Simulation summary

At the PBE+D3(BJ) level, S3Se3Sn2Ti [P3m1] (+2.4% biaxial strain in the (0001) plane) shows a strain energy per atom of 10.20 meV atom⁻¹ and a half-trace of the in-plane stress tensor (compression negative) of 3.050 GPa.
At the rigid-ion Morse (force field) level, CoNiO2 [P2/m] (+2.4% biaxial strain in the (001) plane) (remark: doubtful: it relaxed to a cell whose proportions differ from the given one's by over 8%) shows a strain energy per atom of 9.901 meV atom⁻¹ and a half-trace of the in-plane stress tensor (compression negative) of 6.619 GPa.
According to MACE-MPA-0 (machine-learned potential), Al2NiRu [P4/mmm] (+1.6% biaxial strain in the (001) plane) has a strain energy per atom of 7.538 meV atom⁻¹ and a half-trace of the in-plane stress tensor (compression negative) of 5.726 GPa.
At the r²SCAN level, GeHf2O8Ti [P2] (-0.75% uniaxial strain along [001]) shows a strain energy per atom of 0.323 meV atom⁻¹ and a uniaxial stress (tension positive) of -0.940 GPa.